Calculated properties

With r²SCAN, we obtain for the (110) facet of VWSn [I4/mmm] (4.5 Å thick) a net magnetic moment μ of 0.6 μB/atom.
With r²SCAN+D3(BJ), we obtain for a sheet of HfZrSnS6 [R3] (1 layer) an electron affinity χ of 5.8 eV.
With MACE-MPA-0 (machine-learned potential), we obtain for the (11-20) facet of AlTiSiN [P6_3mc] (7.1 Å thick) (remark: doubtful: the cells may differ in a second way, such as a distortion that only some of them made, so their differences needn't come from the stated change) a surface formation energy of 0.9 J m-2.
Calculations on ZrCoSi [Pnma] with MS-PBEl yield a computed electronic band gap of 0.0 eV.